| Crystal | System | Theory | Remark | ¹¹⁵In quadrupolar coupling constant C_Q [MHz] |
|---|---|---|---|---|
| low-density amorphous InGaZnO₄ (5.53 g/cm³) | In atom (bonded to 5 O; to 6 O without the defect; 2.44 Å from the defect) at an O vacancy holding two H (charge +2; as one H on metal and a hydroxyl; the missing O was bonded to 3 In and 1 Ga; nearest metals Ga at 1.9 Å, In at 2.3 Å, In at 2.4 Å, In at 2.6 Å and In at 3.5 Å) | LAK on r²SCAN geometries | such values missed their lab check, which had only other elements; a learned potential made the glass; includes a lasting rearrangement of the glass | -223 |